First-principles data

* the reaction Ru(C2H5)Cp(CO)2* + O* → Ru(CH3CH)Cp(CO)2* + OH* on Ru(0001): optB88-vdW//rev-vdW-DF2 (remark: this method puts whole depositions too far uphill) ΔE of reaction with adsorbates at infinite separation 0.22 eV